At the r²SCAN+rVV10//rev-vdW-DF2 level, the reaction Hacac* → acac* + H* on Ir(100) (Hacac: acetylacetone (enol), acac: acetylacetonate) (remark: not checked against measurements) shows a reaction energy for separately adsorbed reactants and products of -0.19 eV.